First-principles data

compound  symmetry  case  theory  remark  result
corundum (alumina)  -  V_Al–Cl_O pair, charge +1, spin 1/2, about C1 symmetry, nucleus: Al with 6 O at 1.81 to 2.01 Å, 1.92 Å from the atom with the most spin  r2SCAN on HSE06 geometries  the ground state is unsure  quadrupole coupling constant C_Q(²⁷Al) -4.97 MHz; spin-up minus spin-down electron count in the atom's Voronoi cell -0.005 electrons
a-InGaZnO (In:Ga:Zn = 1:4:1)  -  Ga atom (bonded to 5 O at 1.89 to 2.01 Å), no defects, quench #2  HSE06 on r2SCAN geometries  such values missed their lab check; a learned potential made the glass  ⁷¹Ga QCC (C_Q) -18.5 MHz
bare wurtzite ZnO(10-10)  -  ordered monolayer of the phosphonic acid C7H9O3P (R-PO(OH)2 → RPO3H* + H*, R = benzyl, H* on a surface anion), grafting density 3.98 molecules/nm², 2 per simulation cell  BEEF-vdW on rev-vdW-DF2 geometries  this kind of calculation missed its lab check; such changes were mostly too negative; protons moved, so the layer isn't quite the equation's product  coating-induced work function change Δφ from the vacuum level shift under flat-band conditions 0.11 eV
gas-phase reaction Bi(NCO)3 → Bi(NCO)2 + NCO  -  -  ωB97M-V//PBE0-D3(BJ)  not checked against measurements  BDE at 298 K 288.9 kJ mol⁻¹; Gibbs free energy change of the reaction at 298 K and 1 bar 237 kJ mol⁻¹; Gibbs free energy change of the reaction at 500 K and 1 bar 201 kJ mol⁻¹; Gibbs free energy change of the reaction at 700 K and 1 bar 164 kJ mol⁻¹
the reaction MoO(OH)Br2* → MoO2Br2* + H* on Mo(111)  -  -  rev-vdW-DF2  this method missed its lab check; only an estimate, as no saddle converged  forward barrier E_a,fwd, referenced to the adsorbed reactant 0.54 eV
amorphous SiOCN with 11% H (modelled as Si40O40N18C10H14)  -  one Ne atom, at one cell's bottleneck, in a ring of 11 Si, 2 C, 2 N and 7 O atoms, centred 2.25 Å from the nearest atom of the undisturbed glass, closest contact Ne to H 2.30 Å  transition-state theory on r2SCAN+rVV10  not checked against measurements; the glass is a bond-switching model; the top is approximate, as no saddle converged; uncertain by an order of magnitude or more; a real film may be far more permeable  log_10 of the 25 °C dilute-gas permeability through that cell, expressed in mol s⁻¹ m⁻¹ Pa⁻¹ -12.9; log_10 of the 200 °C dilute-gas permeability through that cell, expressed in mol s⁻¹ m⁻¹ Pa⁻¹ -13.1; log_10 of the 400 °C dilute-gas permeability through that cell, expressed in mol s⁻¹ m⁻¹ Pa⁻¹ -13.2
Cu diffusion along the Σ5 (210)[001] symmetric tilt grain boundary in fcc Al  -  -  RPBE  the same calculation in r2SCAN missed its lab check  segregation energy referenced to the solute's lowest-energy site in bulk Al (negative values favor segregation) -0.47 eV
surface reaction Al(CH3)F* → Al(CH3)* + F* on the Al-terminated γ-TiAl(110) surface  -  -  rev-vdW-DF2  -  length of the breaking Al-F bond in the transition state 3.68 Å; ν‡ (magnitude of the imaginary frequency, fixed slab) 51 cm^-1; ZPE correction to the forward barrier -0.01 eV
ScF3(100) surface at a six-coordinate site  -  reaction Sc(CH3)2* + F* + Al(CH3)3(g) → Sc(CH3)3* + AlF(CH3)2(g) at a top Sc atom (originally bonded to 6 F), 1.62 nm^2 surface supercell  ωB97M-V//r2SCAN+rVV10  not checked against measurements  energy of reaction for ligand uptake 0.94 eV
aluminum arsenide  F-43m  (110) antiphase boundary, slid off the ideal structure parallel to the fault plane, biaxially compressed by 2% in that plane  r2SCAN  -  normal displacement across the fault (positive for expansion) 0.104 Å
clean (0001) facet of Ru  -  chlorotrimethylsilane adsorbed, simulation cell cross-section 1.01 nm²  r2SCAN+rVV10  -  change in surface dipole moment per simulation cell upon adsorption (positive when its positive end faces outward) 0.73 e Å; adsorption-induced change in work function, ΔW -1.32 eV; ZPE correction to the adsorption energy -0.02 eV; ΔS_ads (harmonic, 250 °C, 1 bar) -149 J/(mol K)
4H-silicon carbide  P63mc  H_i–C_Si pair, 4H polytype, charge -1, on the Si site with 4 C at 1.88 to 1.89 Å, atom: C with 1 H at 1.11 Å and 3 C at 1.62 to 1.63 Å, part of the defect  HSE06 ΔSCF on r2SCAN geometries  such values missed their lab check; it made C-H's shift too negative  C 1s binding energy minus its site-averaged value in the defect-free lattice 1.12 eV
polar o-Hf0.5Zr0.5O2 with 6.25% of the cations replaced by Sc and 1.56% of the O sites left vacant as compensation  -  (111) film, equibiaxial strain 0%, one SQS realization, cell contents Hf15Zr15Sc2O63  r2SCAN+rVV10  -  V per cation 33.51 Å³; ⟨δ_polar⟩ of the anions from fluorite sites 0.272 Å; σ_in-plane, mean (+ tensile, − compressive) 0.1 GPa
clean (111) facet of Pt  -  reaction MoCl5 → MoCl4* + Cl* at a full inhibitor layer of aniline (bound by aniline → aniline*; 1.8 per nm²), less one molecule per cell,, 1.67 nm² supercell, gas pressure 10 Pa  transition-state theory on r2SCAN+rVV10  not checked against measurements; the product can fall back, so it assumes a further step that takes 1 s; with estimated vibrations  log10 of the net rate per site in s⁻¹ at 250 °C, ignoring competing reactions -0.6; log10 of the net rate per site in s⁻¹ at 400 °C, ignoring competing reactions -0.3; log10 of the net rate per site in s⁻¹ at 550 °C, ignoring competing reactions -0.1
AlH2Cp adsorbed on Al/Co-terminated CoAl(110)  -  -  rev-vdW-DF2  this method missed its lab check on binding energies  Gibbs free energy change on adsorption (harmonic) at 200 °C and 10 Pa -2.43 eV; Gibbs free energy change on adsorption (harmonic) at 300 °C and 10 Pa -2.12 eV; Gibbs free energy change on adsorption (harmonic) at 400 °C and 10 Pa -1.81 eV
oxygen-deficient Al-doped rutile TiO2 (2 Ti-site Al and 1 O vacancy in 16 f.u.)  -  lowest arrangement found, (101) film at 0% biaxial strain, space group Cm, the ideal rutile cell's axes  PBEsol  not checked against measurements; functionals give different space groups; for one orientation of the dopants  cell length a 4.580 Å; lattice constant b 4.580 Å; cell parameter along the c axis 2.933 Å; unit-cell volume per formula unit (V/Z) 30.76 Å³; maximum deviation from 90° of the angles between lattice vectors 1.1 deg
zinc-blende indium phosphide  F-43m  Au_In, N↑ − N↓ equivalent to 3 μB at q = +1 and 2 μB at q = 0  HSE06 + one-dimensional multiphonon theory  the spin is unsure; such values missed their lab check badly, and real capture can be far faster  hole trapping cross-section at 300 K, direct multiphonon mechanism, trap charge 0 before capture 1.2e-14 cm²; hole trapping cross-section at 150 K, direct multiphonon mechanism, trap charge 0 before capture 1.4e-14 cm²; hole trapping cross-section at 450 K, direct multiphonon mechanism, trap charge 0 before capture 1e-14 cm²; nonradiative hole capture coefficient at 300 K, direct multiphonon emission, for a centre initially in charge state 0 1.7e-07 cm³/s; local Arrhenius activation energy of the cross-section for capturing a hole at charge 0, near 300 K -0.01 eV
gas-phase reaction Zn(dmap)2 + H2O → Zn(OH)(dmap) + Hdmap  -  dmap: 1-dimethylamino-2-propoxo  transition-state theory on ωB97M-V//PBE0-D3(BJ)  not checked against measurements; the saddle lies below the separated products; the reactants first form a complex; the barrier from the reactants' complex may be much higher  log10(k′/s⁻¹), with k′ the pseudo-first-order rate constant at 100 Pa co-reactant and 200 °C 4.6; log10(k′/s⁻¹), with k′ the pseudo-first-order rate constant at 100 Pa co-reactant and 300 °C 4.4; log10(k′/s⁻¹), with k′ the pseudo-first-order rate constant at 100 Pa co-reactant and 400 °C 4.1
oxidative attack of Br2 on the Si–Si bond of SiH2(SiH3)–SiH3 (a cluster representing silicon) in water  -  one-step oxidation, [etchant] = 1 M, 3 extra explicit H2O  ωB97M-V/SMD//B3LYP-D4  this method missed its lab check  relative electronic energy of the pre-reactive complex (separated reactants set to zero) -23.5 kJ mol⁻¹; electronic energy of the transition state relative to the separated reactants (Si-Br forms, Si-O forms, Si-Si breaks and Br-Br breaks) 42.1 kJ/mol; electronic energy change from the isolated reactants to the product complex -352.0 kJ mol⁻¹
silicon-I  -  F_i–Au_Si pair, charge +1, spin 1/2, about Cs symmetry, nucleus: Si with 3 Si at 2.33 to 2.36 Å and 1 Au at 2.44 Å, 4.18 Å from the atom with the most spin, mean of 2 alike  HSE06  rough, as it's sensitive to the k-mesh; the isotropic part lacks core polarization  ²⁹Si principal hyperfine coupling constant (smallest in magnitude) -10.4 MHz; middle principal silicon-29 HFC value by magnitude -11.6 MHz; ²⁹Si principal hyperfine coupling constant of largest magnitude -38.0 MHz
lone Zr atom on a substrate-free pristine 1T-SnS2 single layer  -  -  HSE06+rVV10 on r2SCAN+rVV10 geometries  not checked against measurements; assumes that the spin changes freely  penetration barrier through the sheet from the most stable site 3.46 eV
CH3CH2CH2 adsorbed on Si-terminated HfSi(210) (axes b < c < a)  -  -  rev-vdW-DF2  -  net charge of the adsorbed species by Bader analysis -0.65 e; Δφ on adsorption at 1.07 nm² per adsorbate -0.53 eV; largest harmonic frequency of the adsorbed species 3017 cm^-1
the gas-phase dissociation GeMe(NH2) → Ge(NH2) + CH3  -  -  B2GP-PLYP-D3(BJ)//ωB97X-D3(BJ)  not checked against measurements  0 K bond dissociation energy 2.70 eV
interstitial N at the coincidence interface of C54 TiSi2(001) with Ta-terminated WC-type TaN(0001)  -  one solute atom per 1.38 nm², matched at 7:19 surface cells, rotated by 4.2°, TaN strained by -1.2% and -1.8%, with a the shortest axis and c the longest  PBEsol  not checked against measurements; an idealized interface, with no sites tried inside the TaN  lowest segregation energy relative to an interstitial site in bulk TiSi2 (negative = favored) -2.35 eV